First-principles data

PBEsol on r2SCAN geometries gives an O vacancy (1.2 Å outside the electrode's outer plane; nearest its centre are Mo at 1.8 Å, Mo at 2.0 Å and Al at 2.2 Å) in a stack of amorphous Al2O3 between Mo(110) electrodes with 6.2 more O per nm² (remark: atoms' shifts narrowly missed their lab check; one small model of the interface; the stack has a lower, rebuilt form) an initial-state ΔBE(Mo 3d) due to the defect (single atom, lower ΔBE of 2 site types 3.4 Å from defect center) of 0.00 eV, an initial-state ΔBE(Mo 3d) due to the defect (single atom, higher ΔBE of 2 site types 3.4 Å from defect center) of 0.08 eV, an initial-state Mo 3d binding energy shift due to the defect, for a single atom 3.6 Å from the defect centre of -0.02 eV and a defect-induced initial-state O 1s binding-energy shift averaged over 2 atoms 3.7 Å from the defect center of -0.07 eV.